Ag4Co3IrTe8 (R-3m), -3% biaxial strain in the (0001) plane / r2SCAN / density of states within about 0.4 eV of the Fermi level 0.383 states/eV per atom / energy relative to the unstrained cell 16.57 meV/atom / mean in-plane stress, positive in tension -3.389 GPa
YAsSb (P4/nmm) / HSE06 / density of states within about 0.4 eV of the Fermi level 0.538 states/eV per atom
Ti₆Fe₅Al (Immm) / optB86b-vdW / density of states within about 0.4 eV of the Fermi level 0.864 states/eV per atom
Pb₈Si₇C (R3m) / PBEsol / density of states within about 0.4 eV of the Fermi level 0.237 states/eV per atom
TaOsP (Pnma) / r2SCAN / density of states within about 0.4 eV of the Fermi level 0.323 states/eV per atom
W₃MoSe₄Te₄ (Pm), under biaxial strain of -1.5% in the (001) plane / r²SCAN+D3(BJ) / density of states within about 0.4 eV of the Fermi level 0.243 states/eV per atom / energy relative to the unstrained cell 6.843 meV/atom / mean in-plane stress, positive in tension -3.058 GPa
Co₂P (dicobalt phosphide) (Fm3̄m) / PBEsol / density of states within about 0.4 eV of the Fermi level 0.736 states/eV per atom / shear modulus (Hill average) 120.8 GPa / Young's modulus (Hill average) 311.8 GPa / highest zone-centre vibration of the computed cell 444.8 cm⁻¹ / Poisson's ratio (Hill average) 0.290 / longitudinal speed of sound in a polycrystal 7.398 km/s
VSn₄Te₁₀ (P3̄m1), -2% uniaxial strain parallel to [112̄0] / rVV10 / density of states within about 0.4 eV of the Fermi level 0.769 states/eV per atom / spin polarisation near the Fermi level 20.84 % / largest spin moment on one atom 1.950 μB / energy relative to the unstrained cell -0.003 meV/atom / uniaxial stress, positive in tension -0.176 GPa